Simulation summary

compound & symmetry & system & functional & net magnetic moment μ [μB/atom] \\
\hline
FeCoNi2 & I4/mmm & +2.4% biaxial strain in the (001) plane, other dimensions held & AM05 & 1.44 \\
CrCu3 & I4/mmm & - & r2SCAN+rVV10 & 0.00 \\
LaMoO4 & I41/a & - & DFT (r2SCAN) & 0.17 \\
MnFeAu4Pd3 & P-1 & P-1-ordered, unlike-pair fraction 100% & hybrid DFT (HSE06) & 0.94 \\
Fe3Pt2PdNi6 & Pmm2 & - & DFT-PBEsol & 1.15 \\
Ca2V3O8 & C2/m & under biaxial strain of +0.75% in the (001) plane & HISS & 0.23 \\
Co2NiGa & P4/mmm & - & SCAN & 0.77 \\
MnCu7 & I4/mmm & - & DFT (r2SCAN) & 0.00 \\